Computed values

Task: estimate the rev-vdW-DF2//r2SCAN+rVV10 result for the reaction C11H19O2* + H2O → Hthd + OH* at a full inhibitor layer of 2,2,6,6-tetramethyl-3,5-heptanedione (enol) (bound by Hthd → C11H19O2* + ½ H2; 1.3 per nm²) on bare W(110) (1.48 nm² cell) (remark: r2SCAN+rVV10 missed its lab check on layers' densities and losses; a higher saddle may lie on the way).
Answer: activation barrier (from the adsorbed state) 0.58 eV and transition-state energy (relative to the separated reactants) 0.02 eV

Q: What does r2SCAN meta-GGA give for an O atom (bonded to 1 In and 2 Ga; to 1 In, 2 Ga and 1 Zn without the defect; 3.80 Å from the defect) at an O vacancy (charge +2; the missing O was bonded to 2 In and 2 Zn; nearest metals Zn at 1.6 Å, Zn at 1.9 Å, In at 2.5 Å, In at 2.6 Å and Ga at 3.0 Å) in non-crystalline InGaZnO4 formed by cooling at 270 kelvin per picosecond (remark: such values missed their lab check; a learned potential made the glass; includes a lasting rearrangement of the glass)?
A: The quadrupole coupling C_Q of ¹⁷O is 4.07 MHz and the field-gradient asymmetry η is 0.28.

Task: estimate the transition-state theory on ωB97M-V//r2SCAN+rVV10 result for aniline adsorbed on dried amorphous SiO2 surface exposing strained Si sites (free OH density 1.4 nm⁻²) (supercell area 1.45 nm², p_gas = 10 Pa) (remark: not checked against measurements; one patch of a glass that a learned potential made; the slab has a lower form).
Answer: log10 of the equilibrium fractional coverage by the intact molecule, ignoring reactions (250 °C) 0.0

Q: What does r2SCAN+rVV10 with PBEsol's Born charges and ε∞ give for rutile-phase TiO2 containing 1 Ga and 1 Ta in place of Ti atoms per 16 formula units (lowest arrangement found, stress-free, space group Fmmm, the ideal rutile cell's axes a ≤ b, single domain at 0 K and fixed strain) (remark: this method missed its lab check; functionals disagree over twofold along one direction; undoped rutile TiO2 comes out much too soft)?
A: The lowest principal static permittivity is 260, the middle principal static permittivity is 314 and the highest principal static permittivity is 325.